Simulation summary

r2SCAN+rVV10 predicts that an O atom (bonded to C, and to Si of the surface) of intact adsorbed benzaldehyde on dried amorphous SiO2, with strained, exposed Si and 1.4 free OH per nm² (coverage 0.69 per nm²) (remark: one small patch, and a learned potential made the glass; the surface is metastable, as it has a lower form; at best metastable, as a reacted form is lower) has an O–C bond length of 1.26 angstrom, an adsorbate–surface O–Si bond length of 1.83 angstrom and a Δz above the uppermost heavy atom of the adsorbate-free surface of 0.0 angstrom.
r2SCAN+rVV10 gives an O atom (in C3H9HfO3; bonded to C and Hf; accepting an H bond from O; one of 3 alike) of the adsorbed product of the step O-H* + Hf(OMe)4 → O-Hf(OMe)3* + MeOH on hydroxylated α-Al$_{2}$O$_{3}$(0001) surface with 15.3 bridging OH groups per nm² (adsorbed at an areal density of 0.73/nm²) (remark: the product may have lower forms) an O–C bond length of 1.40 angstrom, an O–Hf bond length of 2.02 angstrom, a H···A distance as acceptor A in O–H···A of 1.69 angstrom and a Δz above the uppermost heavy atom of the adsorbate-free surface of 2.3 angstrom.
r2SCAN+rVV10 predicts that an O atom (in C9H9O3Ru; bonded to C, and to Ru of the surface; one of 2 alike) of the adsorbed product of the step Ru(dmbd)(CO)3 → C9H9O3Ru* + H* (Ru(dmbd)(CO)3 dissociates at a C-H bond of one of the diene's methyls; dmbd = 2,3-dimethylbutadiene) on Ru(0001), with a quarter layer of O in hcp hollows (2×2) (coverage 0.99 per nm²) (remark: the product may have lower forms) has an O–C bond length of 1.25 angstrom, an adsorbate–surface O–Ru bond length of 2.11 angstrom and a Δz above the uppermost heavy atom of the adsorbate-free surface of 0.8 angstrom.